Relaxed structures from a DFT study of Mn substituting for Ni at the (101) twin boundary in MnP-type NiSi

They can include metastable forms and reference structures, such as a clean host or a free molecule. Learned potentials proposed many of the starting structures, and made any amorphous part.

A bicrystal and its third vector (MnNi111Si112, net moment 3.7 μB), relaxed in r2SCAN:
224
Lattice="6.6893 7.5588 -0.0057 -6.6893 7.5588 -0.0056 -0.0001 -0.0199 26.7367" pbc="T T T"
Si -4.183 5.133 0.215
Si 2.509 5.132 0.209
Si -0.837 4.466 0.306
Ni -2.245 6.387 0.348
Ni 0.57 6.387 0.342
Ni 4.447 6.388 0.346
Si -0.837 12.024 0.295
Ni 0.568 13.946 0.346
Ni -2.638 4.139 1.704
Ni 0.964 4.139 1.699
Ni -2.637 11.697 1.695
Ni 0.962 11.697 1.701
Si 0.839 1.822 1.823
Ni -4.184 7.776 1.772
Ni 2.51 7.776 1.777
Si -2.516 9.38 1.817
Si 0.842 9.38 1.822
Si 4.176 9.381 1.823
Ni -0.837 7.818 1.901
Ni 5.852 7.818 1.91
Si -2.507 6.306 2.587
Si 0.833 6.306 2.581
Si 4.185 6.304 2.586
Si 0.83 13.863 2.586
Si -0.837 4.37 3.196
Si -0.837 11.927 3.193
Si 2.507 4.403 3.315
Si 2.508 11.962 3.315
Si -4.184 8.862 3.825
Si 2.509 8.862 3.831
Si -0.837 1.3 3.894
Si -0.837 8.862 3.878
Ni -2.503 2.865 4.033
Ni 0.828 2.865 4.027
Ni -2.505 10.425 4.022
Ni 0.831 10.425 4.028
Ni -4.181 6.61 4.138
Ni -0.837 6.575 4.14
Ni 2.507 6.61 4.133
Ni -0.837 14.131 4.138
Ni -2.515 8.214 5.449
Ni -0.837 4.36 5.501
Ni 2.504 4.361 5.54
Ni -5.851 8.211 5.453
Ni 0.841 8.214 5.455
Ni 4.176 8.211 5.459
Ni -0.837 11.926 5.502
Ni 2.511 11.92 5.54
Si -2.505 5.948 5.687
Si 0.83 5.947 5.681
Si 4.178 5.949 5.693
Si 0.838 13.508 5.693
Si -2.502 2.853 6.303
Si 0.828 2.853 6.298
Si -2.509 10.419 6.292
Si 0.835 10.419 6.297
Si -4.182 8.487 7.025
Si -0.837 8.488 7.014
Si 2.508 8.487 7.031
Si 5.852 8.472 7.04
Si -4.172 5.395 7.65
Si -0.837 5.378 7.638
Si 2.498 5.395 7.644
Si -0.837 12.958 7.642
Ni -5.847 6.978 7.819
Ni -2.502 6.976 7.8
Ni 0.828 6.976 7.793
Ni 4.172 6.978 7.814
Ni -0.837 3.119 7.879
Ni 2.503 3.13 7.869
Ni -0.837 10.696 7.857
Ni 2.512 10.689 7.869
Ni -2.504 4.747 9.199
Ni 0.83 4.747 9.193
Ni 4.159 4.766 9.186
Ni 0.856 12.324 9.186
Ni -4.164 8.477 9.287
Ni -0.837 8.488 9.278
Ni 2.49 8.477 9.293
Ni 5.852 8.471 9.311
Si 0.841 2.468 9.475
Si 4.174 10.027 9.474
Si -2.506 10.051 9.461
Si 0.832 10.05 9.467
Si 0.794 6.953 10.046
Si -5.822 6.979 10.099
Si -2.468 6.954 10.054
Si 4.147 6.979 10.095
Si -0.837 12.631 10.675
Si -0.837 5.044 10.768
Si -4.174 5.069 10.77
Si 2.5 5.068 10.765
Ni -2.5 11.133 11.443
Ni 0.827 11.133 11.449
Si -0.837 1.972 11.537
Ni -2.518 3.559 11.46
Ni 0.844 3.56 11.455
Si -4.164 9.545 11.52
Si -0.837 9.534 11.546
Si 2.49 9.544 11.526
Ni -4.087 7.245 11.614
Ni -0.834 7.216 11.646
Ni 2.409 7.245 11.609
Ni 5.853 7.208 11.612
Ni -0.841 4.916 13.018
Ni -4.245 4.956 13.023
Ni 2.578 4.955 13.017
Si -5.772 6.923 13.086
Si 4.097 6.927 13.077
Mn -0.839 12.508 13.065
Si 0.825 6.647 13.176
Si -2.499 6.658 13.179
Si -2.507 2.95 13.584
Si 0.832 2.941 13.576
Si -2.534 10.442 13.574
Si 0.858 10.437 13.578
Ni -0.841 1.15 13.709
Ni -4.198 8.717 13.713
Ni -0.841 8.704 13.722
Ni 2.53 8.719 13.718
Ni -0.835 3.419 15.106
Ni 2.499 3.414 15.105
Ni -0.836 10.956 15.109
Ni 2.512 10.973 15.105
Si -4.184 5.727 15.208
Si -0.837 5.723 15.198
Si 2.509 5.727 15.202
Ni -5.868 7.303 15.276
Ni -2.503 7.318 15.291
Ni 0.828 7.318 15.284
Ni 4.194 7.301 15.27
Si -0.837 13.255 15.398
Si -0.838 1.254 15.975
Si -4.191 8.8 15.97
Si -0.837 8.81 15.981
Si 2.517 8.8 15.974
Si -2.504 3.148 16.661
Si 0.829 3.147 16.658
Si -2.513 10.704 16.659
Si 0.837 10.703 16.666
Si -2.51 6.224 17.267
Si 0.835 6.224 17.26
Si 4.172 6.227 17.28
Si 0.843 13.785 17.281
Ni -0.838 4.664 17.441
Ni 2.504 4.657 17.434
Ni 2.511 12.216 17.434
Ni 0.832 0.946 17.545
Ni -2.516 8.498 17.537
Ni 0.842 8.498 17.543
Ni 4.182 8.506 17.544
Ni -0.838 12.205 17.476
Ni -2.514 3.163 18.934
Ni 0.839 3.163 18.929
Ni -4.184 6.873 18.871
Ni -0.837 6.869 18.87
Ni 2.509 6.873 18.865
Ni 5.852 6.876 18.893
Ni -2.509 10.719 18.927
Ni 0.834 10.719 18.933
Si -0.838 1.578 19.099
Si -4.18 9.138 19.082
Si -0.837 9.128 19.088
Si 2.505 9.138 19.088
Si -0.838 4.664 19.707
Si 2.507 4.671 19.702
Si -0.837 12.222 19.731
Si 2.508 12.229 19.702
Si -2.506 6.599 20.442
Si 0.831 6.599 20.437
Si 4.18 6.596 20.446
Si 0.834 14.155 20.447
Si 0.835 2.132 21.046
Si -2.509 9.69 21.044
Si 0.834 9.69 21.05
Si 4.179 9.691 21.046
Ni -4.183 8.104 21.189
Ni -0.837 8.106 21.228
Ni 2.508 8.104 21.195
Ni 5.852 8.11 21.235
Ni -2.512 4.394 21.281
Ni 0.837 4.394 21.275
Ni -2.523 11.952 21.281
Ni 0.848 11.952 21.287
Ni -0.838 2.754 22.601
Ni -0.837 10.316 22.593
Ni -4.184 10.351 22.599
Ni 2.509 10.351 22.604
Ni -5.858 6.606 22.72
Ni -2.503 6.608 22.712
Ni 0.828 6.608 22.707
Ni 4.183 6.606 22.714
Si -0.837 12.602 22.846
Si -4.177 5.044 22.914
Si -0.837 5.042 22.854
Si 2.502 5.044 22.908
Si -4.183 8.145 23.416
Si 2.508 8.145 23.421
Si -0.837 8.111 23.535
Si 5.852 8.108 23.542
Si -2.507 10.046 24.147
Si 0.83 2.486 24.153
Si 0.832 10.046 24.153
Si 4.184 10.045 24.153
Ni -0.837 4.001 24.834
Ni -0.837 11.558 24.823
Si -2.515 5.563 24.918
Si 0.84 5.563 24.913
Si 4.174 5.561 24.917
Si 0.841 13.12 24.917
Ni 2.506 3.957 24.96
Ni -5.727 7.879 25.032
Ni -2.637 7.88 25.03
Ni 0.962 7.88 25.036
Ni 4.052 7.879 25.038
Ni 2.509 11.516 24.96
Ni -2.244 2.568 26.399
Ni 0.569 2.568 26.393
Si -0.837 8.206 26.43
Si 5.852 8.205 26.438
Ni -2.245 10.126 26.387
Ni 0.57 10.126 26.393
Si -4.182 8.871 26.522
Si 2.508 8.871 26.528

A bicrystal and its third vector (MnNi55Si56, net moment 3.6 μB), relaxed in r2SCAN:
112
Lattice="6.6893 0 0.0004 0 7.5588 -0.0079 0.0018 -0.028 26.7776" pbc="T T T"
Si 2.51 5.127 0.21
Si 5.855 4.463 0.3
Ni 0.574 6.385 0.344
Ni 4.446 6.385 0.344
Ni 0.965 4.134 1.701
Ni 4.056 4.134 1.701
Ni 2.51 0.213 1.777
Si 0.843 1.817 1.821
Si 4.178 1.817 1.821
Ni 5.855 0.254 1.909
Si 0.835 6.3 2.583
Si 4.186 6.3 2.584
Si 5.855 4.365 3.195
Si 2.51 4.398 3.315
Si 2.51 1.299 3.829
Si 5.855 1.298 3.884
Ni 0.832 2.861 4.029
Ni 4.188 2.861 4.029
Ni 2.51 6.606 4.133
Ni 5.855 6.569 4.14
Ni 0.842 0.651 5.458
Ni 4.179 0.651 5.458
Ni 2.51 4.358 5.541
Ni 5.855 4.362 5.503
Si 0.837 5.945 5.687
Si 4.184 5.946 5.687
Si 0.833 2.854 6.299
Si 4.187 2.854 6.299
Si 2.51 0.924 7.03
Si 5.855 0.919 7.034
Si 2.511 5.393 7.642
Si 5.855 5.384 7.644
Ni 0.836 6.974 7.804
Ni 4.185 6.974 7.805
Ni 2.51 3.127 7.87
Ni 5.855 3.125 7.872
Ni 0.855 4.751 9.19
Ni 4.166 4.752 9.19
Ni 2.51 0.919 9.289
Ni 5.855 0.919 9.305
Si 0.84 2.477 9.475
Si 4.18 2.478 9.475
Si 0.834 6.964 10.069
Si 4.187 6.965 10.072
Si 5.855 5.052 10.693
Si 2.511 5.068 10.78
Si 2.51 1.989 11.527
Ni 0.838 3.563 11.462
Ni 4.184 3.562 11.462
Si 5.856 1.968 11.555
Ni 5.857 7.202 11.631
Ni 2.508 7.262 11.595
Ni 2.512 4.96 13.037
Mn 5.853 4.918 13.079
Si 0.901 6.854 13.137
Si 4.12 6.866 13.13
Si 0.863 2.89 13.595
Si 4.162 2.884 13.594
Ni 2.511 1.139 13.738
Ni 5.858 1.128 13.734
Ni 2.514 3.395 15.134
Ni 5.858 3.383 15.134
Si 2.514 5.708 15.235
Ni 0.83 7.293 15.312
Ni 4.198 7.291 15.308
Si 5.86 5.683 15.412
Si 2.514 1.22 16.007
Si 5.858 1.232 16.008
Si 0.836 3.123 16.695
Si 4.19 3.122 16.695
Si 0.848 6.206 17.311
Si 4.18 6.206 17.31
Ni 2.514 4.634 17.467
Ni 5.858 4.632 17.51
Ni 0.846 0.924 17.582
Ni 4.182 0.923 17.582
Ni 2.514 6.851 18.903
Ni 5.858 6.854 18.927
Ni 0.843 3.142 18.967
Ni 4.184 3.142 18.968
Si 2.514 1.56 19.126
Si 5.858 1.555 19.128
Si 2.514 4.65 19.739
Si 5.858 4.644 19.767
Si 0.841 6.578 20.484
Si 4.187 6.578 20.484
Si 0.843 2.112 21.087
Si 4.185 2.112 21.087
Ni 2.514 0.526 21.234
Ni 5.858 0.532 21.273
Ni 0.852 4.373 21.322
Ni 4.176 4.373 21.322
Ni 5.858 2.735 22.636
Ni 2.514 2.772 22.646
Ni 0.837 6.586 22.752
Ni 4.191 6.586 22.752
Si 5.859 5.022 22.892
Si 2.514 5.023 22.953
Si 2.514 0.566 23.462
Si 5.858 0.531 23.581
Si 0.838 2.466 24.194
Si 4.19 2.466 24.194
Ni 5.859 3.979 24.87
Ni 2.514 3.936 25.002
Si 0.846 5.542 24.957
Si 4.181 5.541 24.957
Ni 0.968 0.3 25.077
Ni 4.06 0.3 25.077
Ni 0.579 2.549 26.433
Ni 4.449 2.549 26.434
Si 5.859 0.629 26.479
Si 2.514 1.291 26.568
